Computed values

## La/V co-substituted anatase TiO2 with 1 La and 1 V on the Ti sublattice per 16 f.u., most stable ordering identified (P1), optimized at zero stress, undistorted anatase axes labeled so that a ≤ b, single-domain state at 0 K and fixed strain
LDA results
remark: the same calculation in r2SCAN+rVV10 missed its lab check; the cell is polar, so this may be a frozen ferroelectric's response
⟨εs⟩: 61.2
static dielectric tensor component εaa: 115
static dielectric constant along b: 39.7
c-axis static dielectric constant: 29.3

## a-GaZnO (Ga:Zn = 1:1), O atom (bonded to 2 Ga and 1 Zn; 3.42 Å from the defect) at interstitial H (charge -1; as H on metal; nearest metals Ga at 1.5 Å, Zn at 2.8 Å, Zn at 2.9 Å, Ga at 3.1 Å and Ga at 3.2 Å)
r²SCAN results
remark: such values missed their lab check; a learned potential made the glass; usually not the lowest form at this charge
C_Q(¹⁷O): 6.21 MHz
asymmetry ηQ of the quadrupole coupling tensor: 0.24

## am-SiO2 with a surface F concentration of 4.1 at./nm², F atom (in CF2; bonded to C; one of 2 alike) of reacted CF2 (inserted into a surface Si-O bond), θ = 0.69 nm⁻²
HSE06 ΔSCF on r2SCAN+rVV10 geometries results
remark: its lab check passed, but had no case like this; one small patch, and a learned potential made the glass; the surface is metastable, as it has a lower form; other products may be lower
F 1s BE (vs. E_vac of the adsorbate-free surface, one-point calibration to experiment): 692.87 eV

## Hf–O bond cleavage in Hf(OH)3-OHf(OH)3 (a cluster model of HfO2) by H2O2 in aqueous solution with the reagent's O–O bond left intact, with 3 extra explicit water molecules and 1 M etchant, route where the new group first attaches to the metal
PBE0-D3(BJ)/SMD//B3LYP-D4 results
remark: this method missed its lab check; in ωB97M-V/SMD it lies below a neighboring minimum, so is no barrier from that side; includes the metal's uptake of water; the metal may hold too few waters; forms with a further bridge, which can be much lower, were left out
relative Gibbs energy of TS2 (hydrogen transfer, 25 °C, separated reactants as zero): -79.8 kJ mol⁻¹
free energy of the H-transfer transition state TS3 relative to the isolated reactants at 25 °C: -96.0 kJ mol⁻¹

## O-deficient orthorhombic Pca2_1 HfO2 with uncompensated vacancies on 1.56% of the O sites, (001) film, 0% biaxial strain, Hf32O63 supercell, uniform switching with O crossing the cation planes via Pbcm
r2SCAN+rVV10 results
volume per cation site (TS): 32.06 Å³
computed energy gap (at the transition state): 2.5 eV

## hydroxylated anatase TiO2(001), with 4.7 terminal OH per nm², Cl atom (in ClH2Si; bonded to Si) of the adsorbed product of the step O-H* + SiH2Cl2 → O-SiH2Cl* + HCl, coverage 0.78 per nm²
HSE06 ΔSCF on r2SCAN+rVV10 geometries results
remark: not checked against measurements; the real surface's full reconstruction is left out; the product may have lower forms
Cl 2p3/2 binding energy shift relative to Cl bonded to Si in gas-phase SiH2Cl2: -1.32 eV

## wurtzite GaN, substitutional As on the N site paired with substitutional B on the Ga site, charge +1, spin 1/2, about Cs symmetry, nucleus: Ga with 3 N at 1.92 to 1.93 Å and 1 As at 2.31 Å, 2.31 Å from the atom with the most spin
DD-PBE0 on HSE06 geometries results
CQ(⁶⁹Ga): 17.7 MHz
spin density integrated over the atom's Voronoi cell: 0.013 electrons

## W diffusion along the Σ17 (530)[001] symmetric tilt grain boundary in bcc Mo
PBEsol results
remark: the same calculation in r2SCAN missed its lab check; may depend on the cell's width
Em(W_i) along [3-50], interstitial or interstitialcy: 1.73 eV

## heavily zinc-doped AlAs (F-43m, 1.4×10²¹ dopant atoms/cm³ on 6.25% of the aluminum sites), periodic neutral impurities, r2SCAN lattice of the undoped host, spin-orbit coupling neglected
r²SCAN results
remark: not checked against measurements
ratio of doped to pristine band group velocity at the Fermi level, with supercell folding corrected for: 1.01
Bloch character of the unfolded band at the Fermi energy: 76 %
zinc admixture in the band at the Fermi energy: 6.0 %
projected weight of the undoped band on the atom to be replaced, at the Fermi surface: 1.1 %

## Si2 Ti1 [Fddd], fluorine atoms randomly occupying silicon lattice sites, Si-site fraction 4%, overall site fraction 2.9/100
LDA on PBEsol geometries results
N(EF): 0.38 states/(eV atom)

## the intermediate in the aqueous cleavage of the Si-O bond of SiH2(SiH3)-OH (a cluster model of silicon) by water, 3 further explicit waters, in pure water, associative path; at this point: adduct
ωB97M-V/SMD//B3LYP-D4 results
WBI of the Si–O bond to the leaving group: 0.47
partial charge on the central Si from IAO population analysis: 0.89 e
IAO charge on the leaving O: -0.91 e

## added Mo atom in a-W2C, initial guess: largest voids, structure relaxed, mean across sites
RPBE on r2SCAN geometries results
remark: the same calculation in r2SCAN missed its lab check; a learned potential made the glass; an estimate, as the glass settled further at some sites; single hops understate the barrier to diffusion
saddle-point energy of the lowest-barrier hop relative to bulk Mo: 3.40 eV

## Aurivillius-phase SrBi2Ta2O9 [Cmc21], In on Bi's site
r2SCAN with HSE06 band edges results
remark: a lower state may be missing; the host's gap is unsure
E(0/2-) - E_VBM: 3.36 eV
E_CBM - E(0/2-): 0.41 eV

## B4 ZnO, substitutional Na on the Zn site paired with an O-site vacancy, charge 0, spin 1/2, about Cs symmetry, nucleus: O with 4 Zn at 1.93 to 1.99 Å, 1.93 Å from the atom with the most spin, mean of 2 alike
HSE06 results
remark: this charge is never the stable one
¹⁷O isotropic hyperfine coupling constant: -24.2 MHz
¹⁷O dipolar hyperfine coupling T (A∥ = a_iso + 2T): -4.95 MHz
electric quadrupole interaction constant eQV_zz/h of O-17: -0.63 MHz
asymmetry of the EFG tensor: 0.28
spin density integrated over the atom's Voronoi cell: 0.033 electrons
s-projected spin magnetization within the atom's PAW sphere: 0.003 electrons

## 4H-SiC, substitutional Be on the Si site paired with F at an interstitial site, 4H polytype, charge 0, spin 1/2, on the hexagonal site of Si, about Cs symmetry, nucleus: C with 4 Si at 1.88 to 1.89 Å, 2.84 Å from the atom with the most spin
PBEsol on HSE06 geometries results
A_iso(¹³C): 18.0 MHz
¹³C anisotropic hyperfine parameter b (A∥ = a + 2b): 6.39 MHz
spin density integrated over the atom's Voronoi cell: 0.061 electrons

## reaction Rh(acac)(cod)* → Rh(cyclo[CCH2CH2CHCHCH2CH2CH])(acac)* + H* on Rh(211) precovered with 5.6 CH3 per nm², 1.78 nm² cell, acac: acetylacetonate, cod: 1,5-cyclooctadiene
r2SCAN+rVV10//rev-vdW-DF2 results
remark: the same calculation in rev-vdW-DF2 missed its lab check on clean surfaces' barriers; the clean surface was searched harder than the layer; the slab's lower magnetic state isn't used; it binds differently on the clean surface
transition-state destabilisation relative to the clean surface, both energies referenced to the gas (positive = less stable): 2.73 eV

## As substituting for Ga near the interface between Al2O3 and As-terminated In0.5Ga0.5As(001), 5.4 Å deep in In0.5Ga0.5As at the lower interface 2, As-terminated In0.5Ga0.5As(001)/Al2O3, 4 As neighbours
HSE06 results
remark: one site in one model; shallow levels aren't counted
most stable defect charge state with the Fermi energy at the valence-band maximum of In0.5Ga0.5As: 2 e
q (EF at In0.5Ga0.5As CBM): 0.00 e

## a-Ta2O5 (4.7 OH/nm²), Al atom (in CH3AlCl; bonded to C and Cl, and to 3 O of the surface) of the adsorbed product of the step O-H* + AlMe2Cl → O-AlMeCl* + CH4, θ = 0.79 nm⁻²
r2SCAN ΔSCF on r2SCAN+rVV10 geometries results
remark: its lab check passed, but had no case like this; one small patch, and a learned potential made the glass; the surface is metastable, as it has a lower form; its calibration, in a metal, may not carry over; the product may have lower forms
Al 2p3/2 BE (vs. E_vac of the adsorbate-free surface, one-point calibration to experiment): 78.50 eV

## gas-phase reaction of PtCl2(CO) with GeH4 giving the oxidative-addition product PtH(GeH3)Cl2(CO)
CCSD(T)//ωB97X-D3(BJ) results
remark: the same calculation in ωB97M-V missed its lab check on transition metals' reaction enthalpies; a species has a lower, rearranged form; the bond is only partly broken in the product
ΔHr(T = 298 K): -131.1 kJ mol⁻¹

## zb-ZnS(110), bare, etch step HF(g) → F (on 1 Zn) + H (on 1 S), with the surface's Zn-S parted (HF splitting its H-F bond, starting over Zn and S), lateral cell area of 1.22 nm²
r2SCAN+rVV10 results
fluorine-hydrogen distance in the transition-state geometry, for the bond that breaks: 1.35 Å
minimum possible magnitude of the TS imaginary frequency: 117 cm⁻¹

## O vacancy with added 2 H near the interface of SiO2 on relaxed Si0.5Ge0.5(001), 0.0 Å into the a-SiO2 from interface 1
r²SCAN results
remark: one site in one model; not checked against measurements
reaction energy ΔE of passivation by atom exchange with H2 molecules, for a Fermi level in the middle of the Si0.5Ge0.5 band gap (ΔE < 0 if exothermic): 0.03 eV

## Al0.75Sc0.25N:Si with compensating cation vacancies, layered hexagonal with the layers fixed flat, cation-site fractions 6.25% Si and 2.08% vacant, film constrained in plane to the (0001) net of the wurtzite phase, equibiaxial strain +3%, alloy modeled by one Al32Sc12Si3N48 SQS
r2SCAN+rVV10 results
Bader charge of Al (average): 2.52 e
Bader charge of Sc (average): 1.87 e
Bader charge of Si (average): 3.14 e
Bader charge of N (average): -2.34 e

## one Ni adatom at the A step of Mg(0001), the step with a square microfacet
RPBE results
remark: the adatom is metastable, as it's lower once it enters or rearranges the surface
relative energy of the lower-edge step site (terrace = 0): -0.844 eV

## AlN(10-10), with one NH2 on each top Al and one H on each top N, reaction N-AlCl2* + NH3 + NH3 → N-AlCl(NH2)* + NH3·HCl (co-reactant's ligand exchange; following N-H* + AlCl3 → N-AlCl2* + HCl; the grafted Al is bonded to one N and two NH2 of the surface), 0.93 nm² cell
RPBE//r2SCAN+rVV10 results
remark: not checked against measurements
co-adsorption energy, both molecules, before reaction (negative = bound): 0.00 eV